DFT results

| compound | system | theory | remark | Arrhenius activation energy at 250 °C, relative to the adsorbed state [eV] | log10 of the forward rate constant from the adsorbed state (s⁻¹) at 250 °C | log10 kr (reverse reaction, kr in s⁻¹) at 250 °C | log10 k_des (k_des in s⁻¹) for the gaseous product at 250 °C | log10 of the reaction probability per impingement at T = 250 °C |
|---|---|---|---|---|---|---|---|---|
| amorphous SiO2 with 4.1 OH per nm² | reaction C3H9Si* + H2 → C3H10Si + H* at a full inhibitor layer of (diethylamino)trimethylsilane (bound by SiMe3(NEt2) + H* → SiC3H9* + C4H11N; 2.8 per nm²), 1.45 nm² cell, gas at 10 Pa | transition-state theory on optB88-vdW//r²SCAN+rVV10 | r2SCAN+rVV10 missed its lab check on layers' densities and losses; one patch of a glass that a learned potential made; the slab has a lower form | 2.46 | -14.7 | -3.0 | 11.6 | -26.1 |